Computed values

Ti-site Ni in anatase TiO$_2$ (spin magnetic moments of 1 and 2 μB in charge states -1 and -2, respectively) was studied in HSE06 (remark: a lower electronic state was found; such values missed their lab check), where its emission linewidth at 0 K for electron capture by the -1 charge state equals 0.63 eV.

Within HSE06, a vacancy–Sr defect pair (V$_{O}$–Sr$_{Hf}$) in monoclinic HfO$_2$ [No. 14] (3-fold Hf-coordinated O site, mean distance 2.08 Å, total magnetic moment 0 μB for q = +2 and 1 μB for q = +1, metastable configuration for q = +1) (remark: one charge is never the lowest (negative U); the host also self-traps holes; such values missed their lab check) is found to have a photoluminescence linewidth at 0 K for recombination of a valence-band hole with the defect in charge state +1 of 0.52 eV.

Al-site Mo in wurtzite AlN (spin magnetic moments of 1 and 2 μB in charge states +2 and +1, respectively) was studied in DD-r²SCAN (remark: such values missed their lab check), where its emission linewidth at 0 K for electron capture by the +2 charge state equals 0.60 eV and its photoluminescence linewidth at 0 K for recombination of a valence-band hole with the defect in charge state +1 equals 0.58 eV.

Within r²SCAN, Si-site Mg in 3C-SiC (spin magnetic moments of 2 and 1 μB in charge states 0 and -1, respectively) (remark: such values missed their lab check) is found to have an emission linewidth at 0 K for electron capture by the 0 charge state of 0.27 eV and a photoluminescence linewidth at 0 K for recombination of a valence-band hole with the defect in charge state -1 of 0.27 eV.

A Ta interstitial defect in beta-Si$_3$N$_4$ (spin magnetic moments of 2 and 3 μB in charge states +3 and +2, respectively) was studied in r²SCAN (remark: such values missed their lab check), where its emission linewidth at 0 K for electron capture by the +3 charge state equals 0.49 eV.

Within DD-r²SCAN, Rh on Hf's site in HfZrO4 [Pc] (net spin 0 μB at charge -3 and 1 μB at charge -4, in a metastable form at charge -3) (remark: it has rearranged away from the named sites; a lower electronic state was found; one charge is never the lowest (negative U); the host also self-traps holes; such values missed their lab check) is found to have a photoluminescence linewidth at 0 K for recombination of a valence-band hole with the defect in charge state -4 of 0.49 eV.

Within HISS, a Ga–P defect pair (Ga$_{i}$–P$_{N}$) in wurtzite GaN (total magnetic moment 0 μB for q = +3 and 1 μB for q = +2, metastable configuration at q = +3) (remark: one charge is never the lowest (negative U); such values missed their lab check) is found to have an emission linewidth at 0 K for electron capture by the +3 charge state of 0.33 eV and a photoluminescence linewidth at 0 K for recombination of a valence-band hole with the defect in charge state +2 of 0.37 eV.

A vacancy–B defect pair (V$_{Si}$–B$_{Si}$) in zinc-blende SiGe [No. 216] (alloy with ordered site occupancy, spin-only moment 1 μ_B at charge state 0, 2 μ_B at charge state -1) was studied in HSE06 (remark: the spin is unsure; such values missed their lab check), where its emission linewidth at 0 K for electron capture by the 0 charge state equals 0.10 eV and its photoluminescence linewidth at 0 K for recombination of a valence-band hole with the defect in charge state -1 equals 0.06 eV.

Al-site Fe in rhombohedral LaAlO$_3$ [No. 167] (spin magnetic moments of 4 and 5 μB in charge states +1 and 0, respectively) was studied in HISS (remark: such values missed their lab check), where its emission linewidth at 0 K for electron capture by the +1 charge state equals 0.69 eV.

Within HISS, Zr-site Pt in monoclinic ZrO$_2$ [No. 14] (spin magnetic moments of 1 and 0 μB in charge states +1 and 0, respectively) (remark: such values missed their lab check) is found to have an emission linewidth at 0 K for electron capture by the +1 charge state of 0.52 eV.

A vacancy–B defect pair (V$_{As}$–B$_{Ga}$) in zinc-blende GaAs (total magnetic moment 0 μB for q = +1 and 1 μB for q = 0, metastable configuration at q = 0) was studied in HSE06 (remark: such values missed their lab check), where its emission linewidth at 0 K for electron capture by the +1 charge state equals 0.12 eV and its photoluminescence linewidth at 0 K for recombination of a valence-band hole with the defect in charge state 0 equals 0.17 eV.

Hf-site Sb in hafnon (HfSiO$_4$) (spin magnetic moments of 0 and 1 μB in charge states +1 and 0, respectively) was studied in r²SCAN (remark: one charge is never the lowest (negative U); such values missed their lab check), where its emission linewidth at 0 K for electron capture by the +1 charge state equals 0.69 eV and its photoluminescence linewidth at 0 K for recombination of a valence-band hole with the defect in charge state 0 equals 0.61 eV.